Calculated properties

Within r²SCAN, Cu on the Al site at the coincidence interface between RuAl(110) and Si-terminated 3C-SiC(111) (solute substitution for Al at a distance of 1.4 Å from the interface plane, one solute per 1.64 nm², 13:20 surface-cell coincidence, 16.1° rotation, strain on SiC 0.8% and -1.3%) (remark: not checked against measurements; an idealized interface, with no sites tried inside the SiC; the host has moments that may be an artifact) is found to have a segregation energy E<sub>seg</sub> (zero: solute substituting in bulk RuAl, negative: bound) of -0.91 eV.

the RuAl(110)/O-terminated α-quartz SiO<sub>2</sub>(0001) coincidence interface with Ti substituted on Al sites (1.26 nm² of interface per solute atom, surface cell ratio 10:6, relative rotation 0°, residual SiO<sub>2</sub> strain 1.1% / -1%) was studied in r²SCAN (remark: not checked against measurements; an idealized interface, with no sites tried inside the SiO2; the partner has distorted; may not be fully relaxed; the host has moments that may be an artifact; the interface was relaxed in a higher electronic state), where its E<sub>seg</sub> at the most stable segregation site, relative to a substitutional site in bulk RuAl (negative if bound) equals -0.29 eV.